Calculated properties

Compound & Symmetry & Case & Functional & Remark & Result \\
\hline
TiSiO4 & Cmmm & (010) surface, 12.5 Å film & LDA & - & mean distance to the nearest neighbour 1.792 Å; distance between the film's outermost nuclei 11.85 Å; shortest distance between two atoms 1.685 Å \\
Bi₂InSbTe₃Se₃ & Cm, no. 8 & free-standing 2D crystal, 2 layers & PBE+D3(BJ) & - & mean distance to the nearest neighbour 2.857 Å; height between the outermost atoms 17.13 Å; mean spacing of the layers 9.786 Å \\
GaAlNAs (112̄0) surface & P3m1, no. 156 & 5.3 Å film & GGA-PBEsol & - & mean distance to the nearest neighbour 2.004 Å; distance between the film's outermost nuclei 4.538 Å; shortest distance between two atoms 1.810 Å \\
epsilon-Ti₂N (100) surface & - & 12.3 Å film & GGA-PBEsol & - & mean distance to the nearest neighbour 2.039 Å; distance between the film's outermost nuclei 11.27 Å; shortest distance between two atoms 1.965 Å \\
NaLiSe (110) surface & F4̄3m, no. 216 & 18.4 Å film & GGA-PBE & doubtful: the cells may differ in a second way, such as a distortion that only some of them made, so their differences needn't come from the stated change & mean distance to the nearest neighbour 2.650 Å; distance between the film's outermost nuclei 17.82 Å; shortest distance between two atoms 2.537 Å \\
ordered W₀.₅Mo₀.₅C (112̄0) surface & P6̄m2, no. 187 & 4.3 Å film & r²SCAN & - & mean distance to the nearest neighbour 2.077 Å; distance between the film's outermost nuclei 2.706 Å; shortest distance between two atoms 2.035 Å \\
wurtzite CdO (101̄0) surface & P6₃mc, no. 186 & 12.6 Å film & GGA-PBEsol & - & mean distance to the nearest neighbour 2.137 Å; distance between the film's outermost nuclei 10.51 Å; shortest distance between two atoms 2.077 Å \\
CaF2-type NiSi₂ (111) surface & - & 12.4 Å film & GGA-PBEsol & - & mean distance to the nearest neighbour 2.313 Å; distance between the film's outermost nuclei 10.66 Å; shortest distance between two atoms 2.294 Å \\